Simulation summary

With r²SCAN with a full core hole, we obtain for an O atom (neighbours Zn at 1.96 Å (which has 4 O), In at 2.16 Å (5 O), In at 2.31 Å (5 O), In at 2.38 Å (6 O); 2.37 Å from the defect) at an O vacancy (charge +2; the missing O was bonded to 4 In; nearest metals In at 2.0 Å, In at 2.1 Å, In at 2.3 Å, In at 2.6 Å and In at 3.4 Å) in a-InZnO (In:Zn = 2:1) (1 eV broadening applied, energy calibrant: measured ZnO peak) (remark: such values missed their lab check; a learned potential made the glass) an O K-edge onset energy (σ = 0.25 Mb) of 531.12 eV, an O K-edge XAS centroid (528–548 eV) of 538.05 eV, a position of the 1st of 3 absorption peaks at the O K edge of 533.9 eV, an O K-edge absorption peak energy (2nd of 3 peaks) of 537.8 eV and a hν at O K-edge XAS peak 3 of 3 of 544.1 eV.
With r²SCAN with half a core hole, we obtain for an O atom (neighbours Ga at 1.88 Å (which has 4 O), Ga at 1.90 Å (5 O), Ga at 1.91 Å (4 O); 2.16 Å from the defect) at an O vacancy (charge +2; the missing O was bonded to 2 Ga and 1 Zn; nearest metals Ga at 2.1 Å, Ga at 2.5 Å, Zn at 2.6 Å, Ga at 2.9 Å and Ga at 3.3 Å) in a-GaZnO (Ga:Zn = 5:1) (1 eV broadening applied, energy calibrant: measured ZnO peak) (remark: such values missed their lab check; a learned potential made the glass; includes a lasting rearrangement of the glass) an O K-edge onset energy (σ = 0.25 Mb) of 533.25 eV, an O K-edge XAS centroid (528–548 eV) of 538.91 eV, a position of the 1st of 2 absorption peaks at the O K edge of 535.3 eV and an O K-edge absorption peak energy (2nd of 2 peaks) of 538.1 eV.
With LAK with a full core hole on r²SCAN geometries, we obtain for an O atom (neighbours Ga at 1.79 Å (which has 4 O), Ga at 1.85 Å (5 O), Zn at 1.98 Å (4 O)) in low-density amorphous structure of InGaZnO4 at 5.53 grams per cubic centimetre (sample 8, generated by quenching, no defect introduced, smeared by 1 eV, energy axis anchored to the peak position measured for ZnO) (remark: such values missed their lab check; a learned potential made the glass) an O K-edge onset energy (σ = 0.25 Mb) of 532.67 eV, an O K-edge XAS centroid (528–548 eV) of 538.78 eV, a position of the 1st of 4 absorption peaks at the O K edge of 534.6 eV, an O K-edge absorption peak energy (2nd of 4 peaks) of 535.9 eV, a hν at O K-edge XAS peak 3 of 4 of 537.2 eV and an O K-edge NEXAFS peak position (4th of 4) of 544.1 eV.
Calculations on an O atom (neighbours Ga at 1.84 Å (which has 4 O), Ga at 1.90 Å (5 O), Ga at 1.91 Å (3 O); 2.96 Å from the defect) at an O vacancy (charge 0; the missing O was bonded to 1 In and 2 Ga; nearest metals Ga at 1.3 Å, Ga at 1.7 Å, In at 2.5 Å, Ga at 3.1 Å and Ga at 3.4 Å) in a-InGaZnO (In:Ga:Zn = 1:4:1) (1 eV broadening applied, energy calibrant: measured ZnO peak) with r²SCAN with half a core hole (remark: such values missed their lab check; a learned potential made the glass) yield an O K-edge onset energy (σ = 0.25 Mb) of 532.97 eV, an O K-edge XAS centroid (528–548 eV) of 539.30 eV and an O K-edge absorption peak energy (single peak) of 539.2 eV.
Calculations on an O atom (neighbours Ga at 1.84 Å (which has 5 O), Ga at 1.87 Å (4 O), Ga at 1.97 Å (6 O)) in a-InGaO (In:Ga = 1:5) (sample 8, generated by quenching, no defect introduced, smeared by 1 eV, energy axis anchored to the peak position measured for ZnO) with r²SCAN with a full core hole (remark: such values missed their lab check; a learned potential made the glass) yield an O K-edge onset energy (σ = 0.25 Mb) of 533.09 eV, an O K-edge XAS centroid (528–548 eV) of 538.90 eV, a position of the 1st of 2 absorption peaks at the O K edge of 535.0 eV and an O K-edge absorption peak energy (2nd of 2 peaks) of 538.4 eV.